{"compound": "Ti in place of Ni at the Σ = 5 (210) symmetric tilt grain boundary (tilt axis [001]) in fluorite NiSi₂", "system": "areal solute density 1/1.30 nm⁻²", "method": "PBEsol", "remark": "not checked against measurements", "segregation energy from its most stable form, off the lattice sites beside an empty Ni site, in bulk NiSi2 (negative if bound) (most stable site) [eV]": -1.61}